Crystal, Symmetry, System, Functional, Result
monoclinic hafnium oxide, P21/c, "complex of an O-site vacancy and a S-on-O substitution (VO–SO), charge +1, spin 1/2, on the O site with 3 Hf at a mean 2.08 Å and the O site with 3 Hf at a mean 2.08 Å, about C1 symmetry, nucleus: O with 4 Hf at 2.10 to 2.29 Å, 2.15 Å from the atom with the most spin", HSE06, smallest-magnitude principal value of the ¹⁷O hyperfine tensor -4.18 MHz; principal component of A(¹⁷O) with the second-largest magnitude -4.39 MHz; largest-magnitude principal value of the ¹⁷O hyperfine tensor -16.3 MHz; core contribution to the ¹⁷O Fermi contact term 2.48 MHz
α-cristobalite SiO2(101) with 4.9 single silanols per nm², -, "band of the O-H stretch of weakly hydrogen-bonded OH bonded to Si (the lower in wavenumber of 2 such; one mode per cell) at the reacting site before the step O-HfBr3* + NH3 → O-HfBr2(NH2)* + HBr (earlier: HfBr4 binds at O-H and loses Br as HBr), 1.6 nm² cell", HSE06-D3(BJ), average length of the bonds undergoing the stretching vibration 0.966 angstrom